Calculated properties

crystal; symmetry; method; lowest optical phonon at the zone centre (negative if imaginary) [cm⁻¹]
TiAgPtAl; I-4m2; PBEsol; 90.10